First-principles data

| Crystal | Space group | System | Theory | Remark | Result |
|---|---|---|---|---|---|
| ScPt7 | Fm-3m | neutral Sc vacancy, 32-atom cell | TM | - | density of states within about 0.4 eV of the Fermi level 1.018 states/eV per atom |
| GaAlNiY | Cmc2$_1$, No. 36 | - | DFT (PBEsol) | - | bulk modulus 100 GPa |
| PtSn$_3$S$_6$Te$_2$ | Cm, No. 8 | - | hybrid DFT (HSE06) | - | calculated widest gap near the Fermi level 0.597 eV; calculated gap between filled and empty levels 0.597 eV |
| YZrHCl | R3m | (11-20) surface, 5.3 Å film | DFT (r2SCAN) | doubtful: it includes the strain energy of another functional's geometry | surface energy 0.86 J/m2 |
| AlAgZr(110) | Cmcm, No. 63 | 9.1 Å film | DFT (PBEsol) | - | surface energy 1.84 J/m2 |
| Nb2Pt | I4/mcm | (101) surface, 8.0 Å film | DFT (r2SCAN) | - | surface energy 2.46 J/m2 |
| Pb$_2$CaBr$_6$ | - | neutral Pb-on-Br antisite defect (next to 3 Pb) in a sheet, 27-atom cell | HISS | doubtful | ionization potential 5.87 eV |
| MnTi$_2$Te$_6$ | - | neutral Te vacancy defect (next to 1 Mn and 2 Ti) in a sheet, 27-atom cell | DFT (LDA) | - | work function 4.88 eV |
| Fe$_2$SrNAs | Cmcm, No. 63 | P dopant on an As site, 1 in 6 | DFT (r2SCAN) | doubtful: the cells may be in different spin or electronic states, so their differences needn't come from the stated change | substitution energy -4.53 eV |
| IrTaHf$_2$ | P4/mmm, No. 123 | neutral Ta-on-Ir antisite defect, 32-atom cell, from the pure elements | DFT (r2SCAN) | - | formation energy 2.84 eV |
| Nb3Mo3SnGe | R3 | neutral Ge-on-Sn antisite, 32-atom cell | DFT (r2SCAN) | - | mean outward shift of the defect site's first shell of neighbours -0.046 Å; largest shift of a host atom 0.050 Å |
| AlIn$_2$F$_6$(010) | C2/m, No. 12 | 14.5 Å film | DFT (LDA) | doubtful: it includes the strain energy of another functional's geometry | surface energy 0.35 J/m2 |